First-principles data

With PBEsol, we obtain for Si2Ti (#70) (C54 structure, axes b < a < c, in tension along [011], other stresses relaxed) (remark: the same calculation in r2SCAN missed its lab check; in r2SCAN an instability sets in before the peak) an ideal tensile strength (first maximum of the true stress) of 28.3 GPa.
With r2SCAN, we obtain for Ta (#229) (in tension along [110], other stresses relaxed) (remark: this method missed its lab check; in r2SCAN an instability sets in before the peak) an ideal tensile strength (first maximum of the true stress) of 35.6 GPa and an ideal strength to Young's modulus ratio of 0.197.
With r2SCAN, we obtain for W (Im-3m) (in tension along [221], other stresses relaxed) (remark: this method missed its lab check) an ideal tensile strength (first maximum of the true stress) of 44.2 GPa and an ideal strength to Young's modulus ratio of 0.107.
With HSE06 on r²SCAN geometries, we obtain for an ordered alloy with Zn on 1 of 16 Si sites in Si (Fd-3m) (neutral Si15Zn cell of symmetry F-43m, in tension along [111], other stresses relaxed) (remark: not checked against measurements; a rough estimate, from a coarse k-mesh; earlier instabilities weren't tested) an estimated ideal tensile strength σ_ideal at the r2SCAN peak-stress strain of 19.8 GPa.
Calculations on an ordered substitutional alloy with Pb occupying 1/16 of the Ge sites in Ge (#227) (neutral Ge15Pb cell of symmetry F-43m, in tension along [111], other stresses relaxed) with HSE06 on r²SCAN geometries (remark: not checked against measurements; a rough estimate, from a coarse k-mesh; earlier instabilities weren't tested) yield an estimated ideal tensile strength σ_ideal at the r2SCAN peak-stress strain of 12.7 GPa.
Calculations on substitutional Sb at the Σ5(210)[001] symmetric tilt grain boundary in fcc Cu (one Sb atom per 0.14 nm² of boundary, pulled along its normal at 0 K with the lateral lattice held, 30-site bicrystal 3.6 Å across at its narrowest with boundaries 12 Å apart) with r2SCAN (remark: not checked against measurements; usually a few % past an instability) yield an ideal tensile strength (ITS, max. normal stress) of 13.7 GPa.
Calculations on TaC (Fm-3m) (in tension along [100], other stresses relaxed) with PBEsol (remark: the same calculation in r2SCAN missed its lab check; in r2SCAN an instability sets in before the peak) yield an ideal tensile strength (first maximum of the true stress) of 45.7 GPa.
With RPBE, we obtain for an ordered alloy with Si on 1 of 8 N sites in GaN (P63mc) (wurtzite structure, neutral Ga8N7Si cell of symmetry P3m1, in tension along [0001], other stresses relaxed) (remark: not checked against measurements; earlier instabilities weren't tested) an ideal tensile strength (first maximum of the true stress) of 16.2 GPa, a nominal tensile strain at the stress maximum of 9.3 % and a Δσ_ideal/σ_ideal(pure host) of -37.9 %.
With r2SCAN, we obtain for LiTaO3 (R3c) (LiNbO3-type structure, in tension along [10-1-1], other stresses relaxed) (remark: this method missed its lab check) an ideal tensile strength (first maximum of the true stress) of 10.6 GPa and an ideal strength to Young's modulus ratio of 0.042.
Calculations on NTi (#225) (in tension along [110], other stresses relaxed) with PBEsol (remark: the same calculation in r2SCAN missed its lab check; in r2SCAN an instability sets in before the peak) yield an ideal tensile strength (first maximum of the true stress) of 58.9 GPa.
With RPBE, we obtain for NZr (#225) (in tension along [100], other stresses relaxed) (remark: the same calculation in r2SCAN missed its lab check; in r2SCAN an instability sets in before the peak) an ideal tensile strength (first maximum of the true stress) of 25.4 GPa.
With RPBE, we obtain for LiNbO3 (#161) (LiNbO3-type structure, in tension along [2-1-10], other stresses relaxed) (remark: the same calculation in r2SCAN missed its lab check) an ideal tensile strength (first maximum of the true stress) of 4.96 GPa.